We ran r2SCAN+rVV10 on monoclinic Cs₂Ag₂Ni(SCN)₆·2H₂O (P2₁/c, no. 14) and found that its VB effective density of states at 300 K is 1e+20 cm⁻³, its spacing between the uppermost valence band and the next one of like spin is 0.00 eV and its energy distance to the opposite-spin VBM is 0.02 eV.